DFT results

Calculations on ordered K$_{0.5}$Li$_{0.5}$CuBr$_2$ in I222 with DFT-PBEsol yield an energy of formation of -1.03 eV/atom. With DFT-PBEsol, we obtain for BeCd2Zn3Te6 in P3m1 an energy of formation of -0.35 eV/atom. Calculations on AlZn$_2$AgS$_4$ in I-42m with DFT-PBEsol yield an energy of formation of -0.79 eV/atom. Calculations on AlIn$_4$N$_2$P$_3$ in R3m with r2SCAN+SOC yield an energy of formation of -0.24 eV/atom. With DFT (LDA), we obtain for Li$_2$Ge in Cmcm an energy of formation of -0.37 eV/atom. Calculations on LuBaO$_6$Br in P312 with r2SCAN+D4 yield an energy of formation of -1.62 eV/atom. With vdW-DF-cx, we obtain for ordered WSnS$_{0.5}$Se$_{3.5}$ in P3m1 (remark: doubtful: it includes the strain energy of another functional's geometry) an energy of formation of -0.26 eV/atom. Calculations on Mg2PH in R-3m with vdW-DF yield an energy of formation of -0.57 eV/atom. With optB86b-vdW, we obtain for Zn$_3$Pt in P6$_3$/mmc an energy of formation of -0.35 eV/atom. With TM, we obtain for Ca3PtAl3Sn2 in P-62m (remark: doubtful: it includes the strain energy of another functional's geometry) an energy of formation of -0.64 eV/atom. With r2SCAN+D4, we obtain for AlGaInP$_3$ in Cc (remark: doubtful: it includes the strain energy of another functional's geometry) an energy of formation of -0.53 eV/atom. With optB88-vdW, we obtain for Ir$_3$NbSi$_4$ in R3 (remark: doubtful: it includes the strain energy of another functional's geometry) an energy of formation of -0.41 eV/atom. With optB88-vdW, we obtain for Zr2Ir2BiSb in P-4m2 an energy of formation of -0.69 eV/atom. With r2SCAN+D3(BJ)+SOC, we obtain for BiCdLiF$_6$ in P3 an energy of formation of -2.63 eV/atom. Calculations on ordered Sn$_{0.5}$Si$_{0.5}$PbO$_4$ in Immm with TM yield an energy of formation of -1.52 eV/atom. Calculations on AlCd$_2$CuS$_4$ in I-4 with PET-OMAD-S (machine-learned potential) yield an energy of formation of -0.73 eV/atom.